Calculated properties

We ran transition-state theory on HSE06-D3(BJ)//r2SCAN+rVV10 on tetrakis(tert-butoxo)hafnium adsorbed on a full inhibitor layer of butylphosphonic acid (bound by BuPO3H2 + OH* → PC4H10O3* + H2O; 3.3 per nm²) on a-HfO$_2$ with a surface OH coverage of 6.7 per nm² (10 Pa gas pressure, 1.19 nm² cell) (remark: not checked against measurements; crowded by its periodic images; one patch of a glass that a learned potential made; with estimated vibrations) and found that its log10 of the equilibrium site occupancy (fraction of sites) by the intact molecule at 250 °C, neglecting reactions is -8.2. When (diisopropylamino)silane adsorbed on clean (110) surface of tungsten (10 Pa gas pressure, 1.13 nm² cell) is calculated with transition-state theory on r2SCAN+rVV10, the log10 of the equilibrium site occupancy (fraction of sites) by the intact molecule at 250 °C, neglecting reactions is 0.0. We ran transition-state theory on ωB97M-V//r2SCAN+rVV10 on (cyclopentadienyl)tris(dimethylamido)hafnium adsorbed on a full inhibitor layer of pivalic acid (bound by tBuCOOH + OH* → C5H9O2* + H2O; 2.8 per nm²) on a-SiO$_2$ with a surface OH coverage of 4.1 per nm² (10 Pa gas pressure, 1.45 nm² cell) (remark: not checked against measurements; one patch of a glass that a learned potential made; the slab has a lower form; with estimated vibrations) and found that its log10 of the equilibrium site occupancy (fraction of sites) by the intact molecule at 250 °C, neglecting reactions is -5.8. When MoCl5 adsorbed on a full inhibitor layer of benzenethiol (bound by PhSH → C6H5S* + ½ H2; 2.8 per nm²), less one molecule per cell, on bare TiN(100) (1.78 nm² cell, gas at 10 Pa) is calculated with transition-state theory on r2SCAN+rVV10 (remark: not checked against measurements; the inhibitors move aside, over an unknown barrier; with estimated vibrations), the log10 of the equilibrium site occupancy (fraction of sites) by the intact molecule at 400 °C, neglecting reactions is 0.0.